{"compound": "dimorphite (As₄S₃)", "space_group": "Pnma", "method": "r2SCAN+rVV10", "effective electron mass in the a direction [mₑ]": 0.86, "me*[010] [mₑ]": 1.8, "electron mass parallel to the c-axis [mₑ]": 2.0}
{"compound": "Rb2AgBr3Cl", "space_group": "Amm2", "method": "r2SCAN+rVV10", "electron mass parallel to the c-axis [mₑ]": 1.4, "me*[010] [mₑ]": 3.1}
{"compound": "monoclinic K₂Sb₄O₁₁", "space_group": "C2/m", "method": "r²SCAN", "electron effective mass at 16° from [101] [mₑ]": 0.37, "me*[010] [mₑ]": 0.39, "electron m* at 32° relative to the c axis [mₑ]": 0.47}
{"compound": "tetragonal Mg(BC₄N₄)₂·2H₂O", "space_group": "I4̄2d", "method": "r2SCAN+rVV10", "in-plane (ab) electron effective mass [mₑ]": 4.8, "electron mass parallel to the c-axis [mₑ]": 25}
{"compound": "AlCrF5", "space_group": "Immm", "method": "r2SCAN+U", "effective electron mass in the a direction [mₑ]": 1.8, "me*[010] [mₑ]": 2.3, "electron mass parallel to the c-axis [mₑ]": 3.0}
{"compound": "trigonal Mg₂SrAs₂", "space_group": "P3̄m1", "method": "r2SCAN+rVV10", "in-plane (ab) electron effective mass [mₑ]": 0.28, "electron mass parallel to the c-axis [mₑ]": 1.9}
{"compound": "trigonal In₃FrBr₈", "space_group": "P3̄m1", "method": "r2SCAN+rVV10", "in-plane (ab) electron effective mass [mₑ]": 0.32, "electron mass parallel to the c-axis [mₑ]": 1.5}
{"compound": "orthorhombic PtLi₂TeO₆", "space_group": "Pnn2", "method": "r²SCAN", "electron mass parallel to the c-axis [mₑ]": 0.97, "effective electron mass in the a direction [mₑ]": 5.0, "me*[010] [mₑ]": 11}
{"compound": "Mg2MnSbO6", "space_group": "P21/m", "method": "r2SCAN+U", "me*[010] [mₑ]": 0.79, "electron mass parallel to the c-axis [mₑ]": 3.8}
{"compound": "monoclinic PuBi₂Tl₃Te₆", "space_group": "C2/m", "method": "r2SCAN+rVV10", "me*[010] [mₑ]": 6.8, "electron effective mass at 9° from [101] [mₑ]": 9.5, "electron effective mass at 12° from [101̄] [mₑ]": 29}
{"compound": "monoclinic Ac₂OC₂N₄", "space_group": "C2/c", "method": "r²SCAN", "electron m* at 7° relative to the a–b plane normal [mₑ]": 0.72, "electron effective mass at 7° from the a axis [mₑ]": 1.1, "me*[010] [mₑ]": 2.1}
{"compound": "monoclinic LaCN₂Br", "space_group": "P2₁/m", "method": "r²SCAN", "electron effective mass at 10° from the a axis [mₑ]": 1.4, "electron m* at 10° relative to the a–b plane normal [mₑ]": 3.1, "me*[010] [mₑ]": 7.9}
{"compound": "monoclinic C₆H₁₀N₄", "space_group": "P2₁/c", "method": "r2SCAN+rVV10", "me*[010] [mₑ]": 0.90, "electron mass parallel to the c-axis [mₑ]": 3.9}
{"compound": "CeBrCl2", "space_group": "P21/m", "method": "r2SCAN+U", "me*[010] [mₑ]": 29}
{"compound": "Ca2Co(BO3)2", "space_group": "C2/m", "method": "r2SCAN+U", "electron effective mass at 10° from the normal to the bc plane [mₑ]": 19}
{"compound": "monoclinic Pu₃NpK₄O₁₂", "space_group": "C2/m", "method": "r²SCAN", "electron effective mass at 4° from the a axis [mₑ]": 1.3, "me*[010] [mₑ]": 6.9, "electron m* at 4° relative to the a–b plane normal [mₑ]": 7.0}